slab model of the antipolar orthorhombic Pbca HfO₂ (100) surface (free-standing, 6 cation layers), indexed on a 10.0 × 5.2 × 5.0 Å cell, with 1 × (O replaced by NH) on each face per 26 Å² cell; r²SCAN+rVV10 (remark: not checked against measurements); ⟨d_M–NH⟩ for surface μ_2-NH: 2.13 Å; average Bader charge of surface NH bonded to 2 cations: -1.17 e; ⟨M–O⟩ bond length of 2-coordinated surface O atoms: 2.03 Å; average net atomic charge (Bader) of surface oxygen with 2 cation neighbors: -1.29 e; ⟨M–O⟩ bond length of 3-coordinated surface O atoms: 2.09 Å; average net atomic charge (Bader) of surface oxygen with 3 cation neighbors: -1.32 e
hydroxylated wurtzite ZnO(0001), with 5.6 bridging OH per nm², adsorbed product of the step O-H* + MoO2Cl2 → O-MoO2Cl* + HCl, coverage 0.92 per nm²; r²SCAN on r²SCAN+rVV10 geometries (remark: the slab has an unscreened polarization field; the product may have lower forms); E_vac(with adsorbate) − E_vac(without adsorbate): 1.88 eV
Al(acac) adsorbed on Co(0001), acac: acetylacetonate; rev-vdW-DF2; total net Bader charge summed over the adsorbate atoms: 0.90 e; adsorption-induced work function change at a coverage of one adsorbate per 0.85 nm²: -1.50 eV; harmonic ν_max of the adsorbate: 3119 cm⁻¹
Sb adatom on substrate-free graphene with a 5/7-ring tilt grain boundary of misorientation 21.8°; r²SCAN+rVV10 (remark: this method missed its lab check); −ΔE_ads at the most stable site, relative to the free atom: 0.18 eV; transition-state energy for penetration relative to the free atom: 7.89 eV; ΔE at the most stable site vs. bulk Sb: 2.61 eV; ΔE_TS for passing through the sheet (ref. bulk Sb): 10.68 eV; most favourable site energy, adatom on the perfect sheet taken as zero: -0.01 eV; energy relative to an adatom on the pristine sheet at the transition state for passing through: 8.05 eV
a-InGaZnO₄ (cooling rate 270 K/ps), In atom (bonded to 5 O at 2.00 to 2.35 Å), defect-free, quenched sample 3; HSE06 on r²SCAN geometries (remark: such values missed their lab check, which had only other elements; a learned potential made the glass; the sign means little, as η is near 1); nuclear quadrupole interaction constant C_Q(¹¹⁵In): 307 MHz
CH₃CH₂CHC* → CH₃CHCHC* + H* on Ru/Si-terminated RuSi(110) with the CsCl structure; r²SCAN+rVV10//rev-vdW-DF2 (remark: not checked against measurements); reaction energy at infinite separation of the adsorbed species: 0.26 eV
As_Al defect 2.2 Å beneath the Al/Ir-terminated (110) surface of IrAl; RPBE on rescaled rev-vdW-DF2 geometries (remark: the same calculation in rev-vdW-DF2 missed its lab check on pure metals); ΔE_sub (As from AsH₃(g) − 3/2 H₂(g), Al to Al(s)): 2.32 eV; segregation energy ΔE_seg referenced to a like site 4.4 Å beneath the surface (negative values favour this site): -0.73 eV
hydroxylated monoclinic ZrO2(-111), with 4.5 bridging OH per nm², reaction O-H* + Ru(dmbd)(CO)3 → O-Ru(CO)3(dmbd·H)* (Ru(dmbd)(CO)3 = tricarbonyl(2,3-dimethylbutadiene)ruthenium), 1.33 nm² cell; optB88-vdW//r²SCAN+rVV10 (remark: r2SCAN+rVV10 missed its lab check on barriers; a higher saddle may lie on the way; a lower path may exist); activation energy E_a referenced to the adsorbed state: 1.52 eV; ΔE_TS (vs. separated reactants): 0.53 eV
ZnO:H (P63mc, [H] = 1.2×10²¹ cm⁻³, 2.78% of O sites), periodic array of neutral dopants, at the undoped r2SCAN lattice, site symmetry 3m, no spin-orbit coupling; DFT (r2SCAN) (remark: the same calculation in HSE06 missed its lab check; another form is close in energy, and other methods may prefer it); theoretical energy gap change of the dopant-free host with an equal number of excess electrons in a homogeneous neutralizing background: -0.025 eV; upward shift of the absorption onset energy (pristine host, same electron density, uniform neutralising background): 1.335 eV; optical effective mass for the same electron doping modelled by a uniform neutralising background instead of dopants: 0.469 m₀; unscreened ħω_p (undoped host, same electron count, jellium background): 1.86 eV
gaseous Sc(OMe)2, name: dimethoxoscandium; ωB97M-V without VV10//ωB97X-D3(BJ) (remark: not checked against measurements); isotropic static electronic polarizability: 18.5 Å³
cobalt disilicide (CoSi₂), (223) surface plane, fluorite structure, unreconstructed, terrace ending in a whole Si-Co-Si layer, vicinal to (111), third lowest-energy edge termination in PBEsol at midway chemical potentials, whose least coordinated atom is Co with 4 neighbours, with 1 fewer Si atom per period than the crystal and its terraces would have; LDA on rescaled PBEsol geometries (remark: not checked against measurements); WF: 4.93 eV
reaction Rh(cod)(Cp)* + O* → Rh(cyclo[CCH2CH2CHCHCH2CH2CH])(Cp)* + OH* on Rh(211), cod: 1,5-cyclooctadiene; rev-vdW-DF2; length of the breaking C-H bond in the transition state: 1.30 Å; d(H–O) at the transition state for the incipient bond: 1.34 Å; ν‡ (magnitude of the imaginary frequency, fixed slab): 1245 cm⁻¹; q_Bader(ads) at the TS: -0.83 e; ZPE(TS) − ZPE(reactant state): -0.19 eV
the gas-phase dissociative electron attachment e⁻ + SnF3(OH) → SnF2(OH) + F⁻; ωB97M-V//ωB97X-D3(BJ) (remark: not checked against measurements); thermodynamic threshold energy at 0 K: 1.26 eV
the gas-phase dissociation InHBr2⁻ → InHBr + Br⁻; ωB97M-V//ωB97X-D3(BJ) (remark: not checked against measurements); E_diss at 0 K: 1.89 eV
polar orthorhombic (Pca21) Hf0.5Zr0.5O2 with La on 6.25% of the cation sites and compensating vacancies on 1.56% of the O sites, (001) film at +2% biaxial strain, one quasi-random Hf15Zr15La2O63 cell, single domain, axis 1 the long one and 3 along the polarization as counted from fluorite; DFT (PBEsol) (remark: not checked against measurements); elastic stiffness coefficient c44 (Voigt notation): 76 GPa; elastic stiffness coefficient c55 (Voigt notation): 56 GPa; elastic stiffness coefficient c66 (Voigt notation): 86 GPa
an extra Cu atom in densified amorphous SiO2, charge 0, mean over cells; DFT (r2SCAN) (remark: the glass is a bond-switching model); Bader charge of Cu in the initial state of the migration: 0.60 e; M_tot (initial state of migration): 1 Bohr magnetons; nearest-neighbour distance of Cu in the initial state of migration: 1.81 Å; glass strain energy at the initial minimum of the migration path: 5.34 eV
SrRuO₃/t-BaTiO₃ (P4mm)/SrRuO₃ (001) junction with SrO-terminated electrodes at zero bias (short circuit), 17 cation planes thick, ending in TiO2, cubic perovskite SrRuO3 strained to fit the film, abrupt single-domain model, with Zr in place of all the outermost cations at its top interface, polarized away from the top interface; r²SCAN+rVV10 (remark: not checked against measurements; a band edge is near the Fermi level in r2SCAN+rVV10, so carriers may spill into the film); electric field across the film thickness (negative when opposing the polarisation): -1.9 MV/cm
amorphous oxide with a metal composition of In:Ga:Zn = 1:4:1, 12 Zn atoms, defect-free, quenched sample 2; r²SCAN with semicore states (remark: such values missed their lab check; a learned potential made the glass); all-site mean magnitude of C_Q (eQV_zz/h) for ⁶⁷Zn: 19.4 MHz; ⟨abs(C_Q)⟩ of ⁶⁷Zn over the 7 sites with 4 Zn–O bonds each: 23.1 MHz; ⟨abs(C_Q)⟩ of ⁶⁷Zn over the 5 sites with 5 Zn–O bonds each: 14.2 MHz
random diamond-cubic Si0.75Ge0.25 alloy; DFT (r2SCAN); cell parameter a: 5.496 Å; mean Ge-Ge bond length: 2.438 Å; Ge-Si bond length (average): 2.398 Å; mean Si-Si bond length: 2.362 Å
amorphous Al₆₀Ti₄₀ (a-Al₆₀Ti₄₀), without spin, neighbours within 0.45 Å of the summed covalent radii; DFT (r2SCAN) (remark: a learned potential made the glass); mean d(Al-Al): 2.70 Å; mean d(Al-Ti): 2.84 Å; mean d(Ti-Ti): 3.11 Å
gaseous As(OMe)2, name: dimethoxoarsenic; ωB97M-V//ωB97X-D3(BJ); ΔE_relax (cation, neutral geometry → cation geometry): -0.93 eV; energy change on structural relaxation of the anion after vertical electron attachment: -0.26 eV
isolated platinum adatom on an unsupported 2H-WSe₂ monolayer; r²SCAN+rVV10 (remark: such values missed their lab check); acceptor level (0/-1) above E_v: 1.87 eV; acceptor level (0/-1) below E_c: -0.16 eV; absolute (0/-1) transition level (vacuum level = 0): -3.48 eV
AlEt3 adsorbed on bare β-Ga2O3(010), coverage 0.73 per nm², intact; ωB97M-V//r²SCAN+rVV10 (remark: not checked against measurements; partly dissociated, with a bond stretched by over 18%; counts from the monomer, though the vapour can be largely dimers; the surface is metastable, as it has a lower form; at best metastable, as a reacted form is lower in r2SCAN+rVV10); binding energy to the surface (negative if bound): -3.35 eV
one Pt atom filling a single Ta vacancy 0.8 Å beneath the Si-terminated (10-12) facet of TaSi₂; RPBE on rescaled rev-vdW-DF2 geometries (remark: the same calculation in rev-vdW-DF2 missed its lab check on pure metals); Pt_Ta defect formation energy with chemical potentials from solid Pt and solid Ta: 0.14 eV; segregation energy ΔE_seg referenced to a like site 4.2 Å beneath the surface (negative values favour this site): -1.46 eV